DFT results

We ran r2SCAN on Pd segregant at the Σ11 (113)[1-10] STGB in fcc Cu (0.85 nm² per solute atom) (remark: not checked against measurements) and found that its solute segregation energy at the fracture surface, lowest-energy site of both surfaces, relative to a substitutional site in bulk Cu (negative means attraction to the surface) is -0.12 eV.

We ran r2SCAN on cobalt at the coincidence-lattice interface between the (001) faces of Cu and TiN (Γ = 1/0.83 atoms/nm², 13:9 interface supercell, twisted by 33.7°, TiN lattice strained 1.5% and 1.5%) (remark: not checked against measurements; an idealized interface, with no sites tried inside the TiN) and found that its ΔE_seg^s, bulk Cu substitutional site → TiN fracture surface (negative if segregation is favored) is 2.04 eV.